Simulation summary

- tetragonal GaSn2Sb [I-42d, #122], (110) facet, t_film = 6.7 Å: r²SCAN surface energy per unit area 0.59 J/m2
- orthorhombic LaCo2Ga5 [Immm, #71], (100) facet, t_film = 6.0 Å: r2SCAN+rVV10 surface energy per unit area 1.58 J/m2
- tetragonal NbIr4Al5 [P4/mmm, #123], (110) facet, t_film = 4.2 Å: HSE06 (remark: doubtful: it includes the strain energy of another functional's geometry) surface energy per unit area 2.28 J/m2
- hexagonal TiZnGa [P-6m2, #187], (11-20) facet, t_film = 4.2 Å: HSE06 (remark: doubtful: it includes the strain energy of another functional's geometry) surface energy per unit area 1.40 J/m2